First-principles data

| compound | space group | case | method | remark | result |
|---|---|---|---|---|---|
| gaseous NH | - | name: imidogen | ωB97X-D3(BJ) | - | E_ZPE 0.204 eV; harmonic frequency 3297 1/cm |
| a-Si2N2O surface with 1.7 NH2 nm⁻², 3.4 OH nm⁻² and 3.4 NH nm⁻² | - | reaction O-H* + RuO4 → O-RuO3(OH)*, 1.18 nm² cell | r2SCAN+rVV10 | this method missed its lab check on barriers; an electron probably moves on adsorption; its edge-sharing tetrahedra may be unusually reactive; one patch of a glass that a learned potential made; the slab has a lower form | activation barrier from the adsorbed state 1.09 eV |
| NiSi2 | Fm-3m, #225 | off-center substitutional N at the Si site | r2SCAN + defect scattering theory | not checked against measurements; the real crystal may never be dilute in its defects; a host atom left its site as it relaxed | residual resistivity per atomic percent in the dilute limit 28.7 μΩ cm per at.% |
| C40 TaSi2(0001)/O/C40 TaSi2(0001) junction with 6.7 O atoms/nm² | - | listed from the bottom up, close-packed rows parallel | r2SCAN + Landauer transport | this method missed its lab check on sharp joins of pure metals; an idealized interface; a lower structure may exist | areal resistance 6.57 fΩ m²; average reflection probability R 69.1 %; conductance per area from the Landauer formula 0.1052 ×10¹⁵ S/m² |
| Cl⁻ + SeCl⁺ ion-pair channel of gas-phase SeCl2 under electron impact | - | - | r2SCAN-D4//ωB97X-D3(BJ) | not checked against measurements | thermochemical threshold at 0 K 8.18 eV |
| gas-phase reaction Se(NiPr2)2 → SeH(NiPr2) + iPrN=CMe2 | - | - | transition-state theory on PBE0-D3(BJ) | not checked against measurements | log10 of the high-pressure-limit rate constant in s⁻¹ at 200 °C -4.2; log10 of the high-pressure-limit rate constant in s⁻¹ at 300 °C -1.1; log10 of the high-pressure-limit rate constant in s⁻¹ at 400 °C 1.1 |
| gas-phase dissociative ionization e⁻ + Ru(allyl)Br → Ru(allyl)⁺ + Br + 2 e⁻ | - | - | r2SCAN-D4//ωB97X-D3(BJ) | not checked against measurements | thermochemical threshold at 0 K 10.37 eV |
| interstitial H in amorphous InGaZnO4 of low density (4.75 g/cm³) | - | 168-atom sample no. 6 | HSE06 + transition-state theory with r2SCAN prefactors | a learned potential made the glass; the activation energy is too high, to judge by measurements | activation energy Ea for diffusion of the defect with charge +1 between 100 and 400 °C 1.41 eV; log10 of the diffusion pre-exponential factor D0 in cm²/s, charge state +1, 100 to 400 °C -1.7 |
| the gas-phase dissociative ionization e⁻ + CoOF2 → CoF2⁺ + O + 2 e⁻ | - | - | B2GP-PLYP-D3(BJ)//ωB97X-D3(BJ) | not checked against measurements | thermochemical threshold at 0 K 13.75 eV |
| gas-phase ion-pair formation e⁻ + SiH2=NH → SiHNH⁺ (rearranged) + H⁻ + e⁻ | - | parent molecule: silanimine | CCSD(T)//ωB97X-D3(BJ) | not checked against measurements | thermochemical threshold at 0 K 8.75 eV |
| amorphous oxide of In and Zn in the atomic ratio 1:1 | - | O atom (bonded to 3 In and 1 Zn; 3.32 Å from the defect) at an O vacancy holding one H (charge +1; as H on metal; the missing O was bonded to 1 In and 3 Zn; nearest metals Zn at 1.9 Å, Zn at 2.0 Å, Zn at 2.2 Å, In at 2.4 Å and Zn at 3.0 Å) | DFT (r2SCAN) | not checked against measurements; a learned potential made the glass; without the cell's charged background, about 0.2 eV higher per unit of positive charge; with the core hole its sign may differ | initial-state O 1s binding energy relative to the average for oxygen in the defect-free film 0.27 eV; defect-induced initial-state shift in the O 1s binding energy of the same atom 0.10 eV |
| reaction AlCpI2* → AlI2* + (Cp)* on Al/Co-terminated CoAl(110) | - | - | rev-vdW-DF2 | this method puts whole depositions too far uphill; a bond is so stretched that an adsorbate may be little more than its pieces; close to its periodic image, so may depend on the cell's size | energy of reaction with all species adsorbed separately 0.35 eV |
| Mo(110) with 3.6 Br per nm² on its terrace | - | etch step *MoBr + *Br → MoBr2(g) (the Mo is an adatom, and takes Br from the terrace), 1.12 nm² cell | rev-vdW-DF2//r2SCAN+rVV10 | not checked against measurements; the open-shell product is less sure | overall energy barrier, desorption included (largest energy rise from any state to any later state) 6.28 eV |
| gas-phase reaction Se(OMe)2 + NH3 → Se(NH2)(OMe) + MeOH | - | - | CCSD(T)//PBE0-D3(BJ) | not checked against measurements | ΔH_298K for the reaction -3.8 kJ/mol |
| one Al atom on free-standing monolayer 1T-SnS2 with one S vacancy in the upper face | - | at the transition state for passing through | r2SCAN+rVV10 | the highest hop lies on one face, not in the crossing | out-of-plane position relative to the sheet center plane 2.48 Å; net Bader charge of Al 1.05 e; nearest-neighbour Al–S distance 2.37 Å; nearest-neighbour Al–Sn distance 2.89 Å; sheet deformation energy 0.54 eV |
| amorphous Al2O3 with 7.2 OH per nm² | - | surface O atom (bonded to H and 2 Al; donating an H bond to O; 2.5 Å below the adsorbate-free surface's top heavy atom) beside intact adsorbed thiophene, coverage 0.90 per nm² | r2SCAN ΔSCF on r2SCAN+rVV10 geometries | its lab check passed, but had no case like this; one small patch, and a learned potential made the glass; the surface is metastable, as it has a lower form; a bond of the surface opens | O 1s binding energy (referenced to the vacuum level of the adsorbate-free surface, calibrated to one measured line) 537.67 eV; XPS chemical shift of O 1s from the substrate component 1.64 eV; O 1s initial-state shift vs. the substrate line 1.19 eV; final-state (screening) contribution to the O 1s binding energy shift from the substrate line 0.45 eV |
| the gas-phase dissociation ZnEt(nBu)⁺ → Zn(nBu) + C2H5⁺ | - | - | ωB97M-V//ωB97X-D3(BJ) | not checked against measurements | dissociation energy D_0 2.77 eV |
| free-standing (100) film of 7 cation layers cut from body-centred tetragonal (P42/mnm) AlN | - | indexed on a 5.3 × 5.3 × 3.1 Å cell, bare | one-shot HSE06 on r2SCAN+rVV10 orbitals and geometries | not checked against measurements; the k-mesh can miss a band edge | ionisation energy I (mean of top and bottom faces) 6.42 eV; χ (mean of both faces) 1.96 eV; computed Eg (counting any surface states) 4.46 eV |
| clean TiN(100) | - | methanethiol adsorbed, 1.16 nm² cell | transition-state theory on r2SCAN+rVV10 | not checked against measurements | molecular desorption activation energy from the local Arrhenius slope at 250 °C 0.70 eV; log10(A_des / s⁻¹) for molecular desorption at 250 °C 16.1; decadic logarithm of the molecular desorption rate constant in s⁻¹ at 150 °C 7.8; decadic logarithm of the molecular desorption rate constant in s⁻¹ at 250 °C 9.4; decadic logarithm of the molecular desorption rate constant in s⁻¹ at 350 °C 10.4; decadic logarithm of the molecular desorption rate constant in s⁻¹ at 450 °C 11.2 |
| gas-phase ion-pair formation e⁻ + SnCl2(thf) → SnCl2⁻ + THF⁺ + e⁻ | - | thf: tetrahydrofuran | r2SCAN-D4//ωB97X-D3(BJ) | not checked against measurements | thermochemical threshold at 0 K 8.14 eV |
| SiO2(101) surface (α-cristobalite) bearing 4.9 OH/nm² as single silanols | - | reaction O-H* + Hf(MeCp)2Me(OMe) → O-Hf(MeCp)Me(OMe)* + MeCpH (first ligand exchange), 1.63 nm² cell | r2SCAN+rVV10 | not checked against measurements | reactant adsorption energy (negative if bound) -1.20 eV; energy of reaction between isolated reactants and isolated products -0.60 eV; ΔE_rxn from the separated reactants to the separated products, at the most favourable site found -0.92 eV; reaction energy from separated reactants to adsorbed products, before desorption -0.81 eV; energy needed to release the adsorbed product into the gas phase 0.21 eV |
| amorphous HfO2 with 6.7 OH/nm² | - | inhibitor layer of methoxytrimethylsilane (bound by SiMe3(OMe) + H* → SiC3H9* + CH4O), 1.19 nm² cell | ωB97M-V//r2SCAN+rVV10 | r2SCAN+rVV10 missed its lab check on layers' densities and losses; one patch of a glass that a learned potential made | saturation density of molecules, until sites are exhausted or further molecules bind over 0.5 eV more weakly than the first 3.3 molecules per nm² |
| AlIr | Pm-3m, #221 | unsupported Ø 0.44 nm nanowire with [111] axial orientation, made, 6 atoms per repeat, as Al3Ir3, 300 K, current along the wire | PBEsol on rescaled r2SCAN geometries | not checked against measurements | ballistic conductance 2.61 G₀; specific ballistic conductance Gb/A 1.30 ×10¹⁵ S/m²; ballistic G/A as a fraction of the bulk value 4.01; σ/σ_bulk in the constant relaxation time approximation with τ = τ_bulk 2.04; ratio of majority-spin to total ballistic conductance 42 % |
| non-crystalline HfO2 layer over a non-crystalline SiO2 underlayer | - | Si atom (bonded to 1 H at 1.46 Å and 3 O at 1.60 to 1.64 Å; bonded to the added H; 1.0 Å into the amorphous SiO2 from the interface) at interstitial H (charge -1; 2.3 Å into the amorphous SiO2 from the interface) in a stack | HSE06 ΔSCF | atoms' shifts narrowly missed their lab check; one small model of the interface; the frozen core made Si's shifts 12% too large in test molecules | Si 2p core-level shift relative to the same atom in the defect-free structure -1.40 eV |
| the aqueous equilibrium [Co(OH)3(H2O)2]⁻ ⇌ [Co(OH)4]²⁻ + H2O + H⁺ | - | - | PBE0-D3(BJ)/SMD//B3LYP-D4 with 12 explicit outer waters | the same calculation in ωB97M-V/SMD missed its lab check; the method's mean absolute error on like measurements is 2.2 log units | ionisation constant pKa at 25 °C 9.6 |
| a-InGaZnO (In:Ga:Zn = 10:1:1) | - | O atom (bonded to 3 In and 1 Zn; to 2 In and 1 Zn without the defect; 3.26 Å from the defect) at an O vacancy holding two H (charge 0; as two H on metals; the missing O was bonded to 3 In and 1 Zn; nearest metals In at 2.1 Å, In at 2.2 Å, Zn at 2.3 Å, In at 3.1 Å and In at 3.2 Å) | HSE06 on r2SCAN geometries | such values missed their lab check; a learned potential made the glass | ¹⁷O quadrupolar coupling constant C_Q 2.70 MHz |
| Zr-doped wurtzite GaN with Zr on 6.25% of cation sites and charge-compensating vacancies on 2.08% of cation sites | - | stress-free, one quasi-random Ga44Zr3N48 cell | DFT (PBEsol) | not checked against measurements | c-axis longitudinal speed of sound under open-circuit conditions 7.50 km/s |
| aqueous reaction between the F⁻ anion and Si(OH)3-CH2SiH3 (a cluster analogue of SiC or SiCO) that breaks the Si–C linkage | - | no further explicit waters, etchant at 1 mol/L, associative path | ωB97M-V/C-PCM//B3LYP-D4 | this method missed its lab check; with so few waters the separated reactants lie too high, so the etchant seems too reactive | free energy of the pre-reaction complex with respect to the isolated reactants at 25 °C -33.0 kJ/mol; relative Gibbs energy of TS1 (Si-F formation, 25 °C, separated reactants taken as zero) -9.4 kJ/mol; ΔG(separated reactants → intermediate adduct) at 25 °C -26.6 kJ/mol; ΔG‡(TS2) with respect to the separated reactants for Si–C scission with H transfer at 25 °C 50.6 kJ/mol; ΔG of the product complex vs. separated reactants (25 °C) -91.5 kJ/mol |
| nitrogen substituting for oxygen in amorphous indium gallium zinc oxide (In:Ga:Zn = 2:3:1) | - | at an O site originally bonded to Ga at 1.88 Å, Ga at 2.02 Å, Zn at 2.12 Å, In at 2.22 Å, Fermi level at the conduction band minimum, against ½N2 and ½O2 | hybrid DFT (HSE06) | a learned potential made the glass; not checked against measurements, and a related check on crystals missed; a single hole may be bound too weakly; one site in one model | E^f (q = 0) 4.84 eV |
| cleavage of the SiF3–SiH3 bond in gas-phase Si(SiH3)F3 | - | - | ωB97M-V//ωB97X-D3(BJ) | not checked against measurements | 0 K bond dissociation energy 3.60 eV |
| β-N4Si3 | - | Ta interstitial, charge -2, spin 1/2, about C1 symmetry, nucleus: Si with 4 N at 1.71 to 1.75 Å, 3.46 Å from the atom with the most spin, mean of 2 alike | hybrid DFT (HSE06) | a lower, rearranged state exists | N↑ − N↓ in the atom's Voronoi cell 0.003 electrons; s-projected spin magnetization within the atom's PAW sphere 0.001 electrons |
| interstitial H in amorphous Ga-Zn oxide (Ga:Zn = 2:1) | - | 168-atom sample no. 2 | HISS | a learned potential made the glass; the activation energy is too high, to judge by measurements | long-range migration barrier from the lowest-energy site, charge state +1 1.23 eV |